Calculated properties

hydroxyl-terminated monoclinic HfO₂ (1̄11) (terminal OH: 2.3 nm⁻², bridging OH: 2.3 nm⁻², H₂O: 2.3 nm⁻²), surface O atom (bonded to Hf, and to Si of the adsorbate; accepting 2 H bonds from O; 0.4 Å below the adsorbate-free surface's top heavy atom) beside reacted SiCl4 (split into Cl3Si (on Hf and O) and Cl (with no bond to the surface)), coverage 0.76 × 10¹⁴ cm⁻² | HSE06 ΔSCF on r²SCAN+rVV10 geometries (remark: its lab check passed, but had no case like this; other products may be lower) | EB(O 1s) (adsorbate-free surface E_vac = 0, calibrated to one experimental line): 535.07 eV | O 1s core-level shift with respect to the substrate line: 0.34 eV
α-cristobalite SiO₂(101) with 4.9 Q³ silanols/nm², surface O atom (bonded to H and Si, and to Y of the adsorbate; donating an H bond to O; 0.1 Å below the adsorbate-free surface's top heavy atom) beside the adsorbed product of the step O-H* + Y(MeCp)3 → O-Y(MeCp)2* + MeCpH, coverage 0.61 × 10¹⁴ cm⁻² | HSE06 ΔSCF on r²SCAN+rVV10 geometries (remark: its lab check passed, but had no case like this; the product may have lower forms) | EB(O 1s) (adsorbate-free surface E_vac = 0, calibrated to one experimental line): 539.07 eV | O 1s core-level shift with respect to the substrate line: 1.12 eV